{"formula": "Pt", "sg": "Fm-3m, cubic", "case": "open ledge with line direction [11-2] on the (111)-oriented surface, not reconstructed, height of one monolayer", "xc": "r²SCAN+rVV10 on rescaled PBEsol geometries", "remark": "this method missed its lab check; run without spin, though a magnetic state lies lower", "ratio of this step's formation energy per length to that of the close-packed B-type step with a triangular microfacet": 1.51, "line energy of an isolated step (extrapolated from terraces 5.5 to 13.8 Å wide) [meV/Å]": 128.2}